Computed values

ZrTiSe3Te [Pm], As substituting for Te (next to 2 Ti and 1 Zr), 1 in 4; HSE06+D3(BJ); energy of substitution 1.07 eV
C14 Laves phase Co₂Ta, Mo on the Ta site (Mo(Ta)), substitution level 1/12; r²SCAN; energy of substitution 0.26 eV
AgNbPd₁₄ [P4/mmm, no. 123], Pt on the Pd site (Pt(Pd)) (site 1 of 5), substitution level 1/28; LDA (remark: doubtful: it includes the strain energy of another functional's geometry); energy of substitution -0.11 eV
AuSnInSe3 [Cmcm], Bi substituting for Sn, 1 in 6; PBEsol (remark: doubtful); energy of substitution 0.68 eV
Th3N4 [R-3m], La substituting for Th (4-fold site), 1 in 21; r2SCAN+SOC (remark: doubtful: it includes the strain energy of another functional's geometry); energy of substitution 1.88 eV
Ge₂HfTaV₂ [P4mm, no. 99], Ti on the Hf site (Ti(Hf)), substitution level 1/4; SevenNet-0 (machine-learned potential); energy of substitution 0.24 eV
As₃AuCa₂Zn₂ [P6₃/mmc, no. 194], Sb on the As site (Sb(As)) (3-fold site), substitution level 1/18; MACE-MPA-0 (machine-learned potential); energy of substitution 0.49 eV
C₅Ge₂Si₅ [P3m1, no. 156], Sn on the Si site (Sn(Si)) (site 3 of 5), substitution level 1/20; r2SCAN+rVV10; energy of substitution 0.77 eV
CoAlSi [P21/m], Cu substituting for Co, 1 in 12; SOGGA11 (remark: doubtful: it includes the strain energy of another functional's geometry); energy of substitution 1.39 eV
CaMg3Al8 [P3m1], Sn substituting for Al (site 4 of 4), 1 in 24; PET-OMat-S (machine-learned potential); energy of substitution 0.35 eV
scandium monotelluride [P6₃/mmc, no. 194], Cl on the Te site (Cl(Te)) (site 2 of 2), substitution level 1/16; LDA; energy of substitution 0.36 eV
Te₄TiZr [P2/m, no. 10], Sn on the Te site (Sn(Te)) (next to 1 Ti and 2 Zr), substitution level 1/16; HSE06+D3(BJ) (remark: doubtful: it includes the strain energy of another functional's geometry); energy of substitution 2.07 eV
IrN2 [P21/c], Ag substituting for Ir, 1 in 16; LDA (remark: doubtful: it includes the strain energy of another functional's geometry); energy of substitution 2.98 eV
Ti4Co7Ge6 [Im-3m], As substituting for Ge, 1 in 12; vdW-DF2 (remark: doubtful: it includes the strain energy of another functional's geometry); energy of substitution 0.07 eV
trititanium aluminide [P6₃/mmc, no. 194], W on the Ti site (W(Ti)), substitution level 1/18; PBEsol; energy of substitution 0.44 eV
laurite (ruthenium disulfide), Cl on the S site (Cl(S)), substitution level 1/16; PET-OMat-S (machine-learned potential); energy of substitution 1.00 eV
Ga₃NiPt₄Y₂ [C222, no. 21], Si on the Ga site (Si(Ga)) (8-fold site), substitution level 1/9; PET-MAD-S 1.6 (machine-learned potential); energy of substitution -0.10 eV
Mo₃N₂ [R3̄m, no. 166], O on the N site (O(N)), substitution level 1/14; HSE06; energy of substitution -0.84 eV
chalcopyrite silver indium telluride, Cd on the In site (Cd(In)), substitution level 1/8; r²SCAN (remark: doubtful); energy of substitution 0.48 eV
Ga5Al3N6P2 [Cm], Mg substituting for Al (site 3 of 3), 1 in 6; r2SCAN+SOC (remark: doubtful: it includes the strain energy of another functional's geometry); energy of substitution 1.03 eV
Cu₃NbS₃Se [R3m, no. 160], Co on the Cu site (Co(Cu)), substitution level 1/12; LDA (remark: doubtful: it includes the strain energy of another functional's geometry); energy of substitution 0.84 eV
C₈MoSi₇ [I4̄m2, no. 119], Ga on the Si site (Ga(Si)) (site 2 of 2), substitution level 1/14; r²SCAN; energy of substitution 0.85 eV
Cs₃HO₈Se₂ phase III, K on the Cs site (K(Cs)) (9-fold site), substitution level 1/6; PET-OMAD-S+D3(BJ) (machine-learned potential); energy of substitution 0.29 eV
Ru4GeSi3 [P4/mmm], In substituting for Ge, 1 in 4; r²SCAN (remark: doubtful); energy of substitution 0.83 eV
Al₃As₃B₅P₅ [P3m1, no. 156], Hg on the Al site (Hg(Al)) (site 2 of 3), substitution level 1/9; HSE06; energy of substitution 2.16 eV
Ca₂GaIr₂Si [P4mm, no. 99], Y on the Ca site (Y(Ca)) (8-fold site), substitution level 1/8; rev-vdW-DF2 (remark: doubtful: it includes the strain energy of another functional's geometry); energy of substitution -0.43 eV
P₃Ti₄ [I4̄3d, no. 220], As on the P site (As(P)), substitution level 1/12; LDA (remark: doubtful: it includes the strain energy of another functional's geometry); energy of substitution 0.72 eV
Ti3AlC [R-3m], Cd substituting for Al, 1 in 7; HSE06; energy of substitution 0.61 eV
Ga₅PSb₄ [I4̄, no. 82], Ge on the Ga site (Ge(Ga)) (next to 4 Sb), substitution level 1/20; PET-OMat-S (machine-learned potential); energy of substitution 0.68 eV
CuK₂S₄V [Fddd, no. 70], P on the S site (P(S)), substitution level 1/16; PET-OMat-S (machine-learned potential); energy of substitution 2.09 eV
AlCNSi [P3m1, no. 156], Sn on the Si site (Sn(Si)), substitution level 1/18; TM (remark: doubtful: it includes the strain energy of another functional's geometry); energy of substitution 3.07 eV
cupric oxide [I4/m, no. 87], Fe on the Cu site (Fe(Cu)), substitution level 1/16; r²SCAN (remark: doubtful: the cells may be in different spin or electronic states, so their differences needn't come from the stated change); energy of substitution -2.56 eV